Calculated properties

[r²SCAN] a-In-Ga-O (cation ratio In:Ga = 1:5), O atom (bonded to 2 In and 1 Ga; 3.56 Å from the defect) at an O vacancy holding one H (charge +1; as H on metal; the missing O was bonded to 1 In and 2 Ga; nearest metals Ga at 1.6 Å, Ga at 2.0 Å, In at 2.5 Å, Ga at 3.3 Å and Ga at 3.6 Å) (remark: not checked against measurements; a learned potential made the glass; without the cell's charged background, about 0.2 eV higher per unit of positive charge; with the core hole its sign may differ): initial-state oxygen 1s core-electron binding energy minus its mean value in the film without defects = -0.26 eV, O 1s binding energy shift in the initial-state approximation, relative to the same atom without the defect = 0.19 eV